Simulation summary

Task: estimate the RPBE//r²SCAN+rVV10 result for the etch step (*O)2SiF2 + H(g) → (*O)SiF2• + *OH (H• breaking the Si-O back bond, from the O side; once the site has reacted with 1 HF) on amorphous SiO$_2$ with a surface OH concentration of 4.1 × 10¹⁴ cm⁻² (1.45 nm² cell, site where one silicon atom initially has bonds of 1.57 and 1.58 Å to fluorine and 1.60 and 1.61 Å to oxygen and loses the 1.61 Å bond) (remark: r2SCAN+rVV10 missed its lab check on barriers; a lower path may exist; one patch of a glass that a learned potential made; one site of one small amorphous model; semilocal DFT tends to lower or remove radicals' barriers; the surface is metastable, as it has a lower form).
Answer: activation barrier relative to the adsorbed reactants 1.39 eV, barrier height relative to the separated reactants 1.45 eV, backward barrier 1.15 eV and overall energy barrier (largest rise from any state to a later one) 1.45 eV

Q: What does RPBE//r²SCAN+rVV10 give for the etch step (*Si)2(*SiF)SiF + NH3(g) → (*Si)2(*SiF)Si(NH2) + HF(g) (NH3 replacing F) on Si(100)-(2×1):F with one F per dimer atom (in-plane cell area of 1.18 nm²) (remark: r2SCAN+rVV10 missed its lab check on barriers)?
A: The activation barrier relative to the adsorbed reactants is 0.78 eV, the barrier height relative to the separated reactants is 0.70 eV, the energy barrier for the reverse reaction, starting from an intermediate is 0.47 eV and the overall reaction barrier, taken as the greatest climb from any state to a later one on the energy profile including desorption is 0.78 eV.